When P-62m TaN(10-11) on F-43m ZnS(110) is calculated with r²SCAN+rVV10 with HSE06 band edges (remark: this method failed a lab check: a barrier's change between two metals on one substrate), the electron barrier is 0.994 eV and the hole barrier is 2.41 eV.